Computed values

At the rev-vdW-DF2 level, W(CH3)2(CH) adsorbed on W(110) shows a shortest bond from adsorbate W to surface W of 2.54 Å, a shortest bond from adsorbate C to surface W of 2.18 Å, a shortest bond from adsorbate H to surface W of 2.10 Å, a longest W-C bond length within the adsorbate of 2.15 Å and a C-H bond length within the adsorbate of 1.15 Å.